formula	symmetry	case	method	remark	result
BaPd2O3	#141	(100)-oriented surface	r2SCAN	-	surface formation energy 1.14 J m-2
Ta2Ir2InSb	#122	-	r2SCAN	-	shear modulus 80 GPa; elastic modulus (E) 211 GPa
Hf3Ge	#86	(130)-oriented surface	r2SCAN	-	surface formation energy 1.99 J m-2
Nb12Ge3Sb	#202	-	r2SCAN	-	density 8.67 g/cc; energy relative to competing phases 40 meV/atom; cohesive energy of the solid 6.05 eV/atom; DOS at EF 1.18 per eV per atom
Si2C	Pna21	-	HSE06	-	computed electronic band gap 0.00 eV
LaPt2B2C	#139	-	r²SCAN with the coupling to phonons	-	electronic heat capacity coefficient γel (r2SCAN functional) 9.00 mJ/(mol K²)
ZnBeO2	#33	wavelength: 193, thickness: 1200, diameter: 40, bias: 3, gap: HSE06, bands: semilocal	a photodiode's simulation (drift-diffusion, with HSE06's gap and AMSET on r²SCAN's bands)	-	photodetector bandwidth 19.68 GHz; QE (λ = 193 nm) 100 %; bandwidth × quantum efficiency 19.68 GHz; saturation photocurrent density 1979.9 A/cm²
SnGe3Si4	I-42m	-	r2SCAN	-	shear modulus 57 GPa; elastic modulus (E) 137 GPa
spinel Li2NiGe3O8	-	-	r²SCAN+U	the magnetic order is undecided	net spin moment 0.14 μ_B/atom
ZnBe2N2	#166	-	r2SCAN	-	bulk modulus B0 171 GPa
Li10Ca9La6Mg4Au16Te15	#123	-	r2SCAN	-	formation enthalpy -1.21 eV/atom
TiV3O	#123	-	PBEsol	-	bulk modulus B0 220 GPa
Ba3Au4Al4	#71	spin-orbit: if heavy	Eliashberg theory (on r²SCAN's linear response, with PBEsol's spin-orbit correction)	-	ξ_clean (r²SCAN, incl. spin-orbit coupling correction, if any) 199 nm; λep⟨(ħω)²⟩ in r²SCAN, including any correction for spin–orbit coupling 125 meV²
LiW2O4Br5	#2	-	r²SCAN+rVV10	-	formation enthalpy -1.56 eV/atom
CaV2O6	#12	(001)-oriented surface	r2SCAN	-	surface formation energy 0.36 J m-2
Tl2ZnSiSe4	I-42m	(110) surface	r2SCAN	-	IP 4.85 eV